Simulation summary

An S atom (bonded to 4 F, and to 2 Ru of the surface) of intact adsorbed SF4 on Ru(0001) with one hcp-bound O atom per four top-layer Ru atoms (2×2 periodicity) (surface coverage 0.99 nm⁻²) was studied in r2SCAN ΔSCF on r2SCAN+rVV10 geometries (remark: not checked against measurements; at best metastable, as a reacted form is lower; a bond of the surface opens), where its work-function-corrected S 2p3/2 binding energy shift vs. S with 4 bonded F neighbours in SF4 vapour (Φ of the adsorbate-free surface added) equals -5.48 eV, its initial-state S 2p3/2 binding energy shift (vs. S bound to 4 F in gaseous SF4, work function of the adsorbate-free surface added) equals -0.79 eV and its final-state (FS) term of the S 2p3/2 CLS (ref. S bound to 4 F in SF4 gas, adsorbate-free surface WF added) equals -4.69 eV.